Simulation summary

## CaZn₂GaSi, (100) film, slab thickness of about 8 Å, indexed in the ordered cell, Ca atoms nearest the surface replaced with Sr
r²SCAN results
remark: doubtful
DOS near E_F (about ±0.2 eV): 0.257 states/eV per atom

## AuAg₄In(100) [Cmmm], 4.1 Å slab
HSE06 results
remark: doubtful
DOS near E_F (about ±0.2 eV): 0.365 states/eV per atom

## Ag4Al3 [R3], neutral H interstitial, 28-atom cell, Ag-rich
r²SCAN results
energy of formation: 0.84 eV

## V₂MoAu [P4/mmm]
HISS results
DOS near E_F (about ±0.4 eV): 0.802 states/eV per atom

## BaCuSbSe3 [P21/m], (010) surface, 8.2 Å film
PBEsol results
ionization potential: 4.29 eV

## CaMg₂Y₃ [P4/mmm], Li replacing Mg, 1 of 8 replaced
PBEsol results
a-axis length: 3.742 Å
lattice constant c: 12.55 Å
mean dopant–neighbour distance over the 8 closest atoms: 3.213 Å
atomic volume change ΔΩ/Ω_0: -0.421 %

## NbNiCuAl [F4̄3m]
SevenNet-0 (machine-learned potential) results
elastic tensor component C11: 144.8 GPa
elastic tensor component C12: 167.6 GPa
elastic tensor component C44: 29.81 GPa

## SnGe2 [Cmcm]
HSE06 results
computed E_gap: 0.00 eV